Simulation summary

1. monoclinic Ta$_6$Zr$_3$BC$_2$ (space group C2/m, No. 12): DFT-PBEsol mean distance from C to its 6 nearest neighbours 2.218 Å, mean distance from B to its 6 nearest neighbours 2.274 Å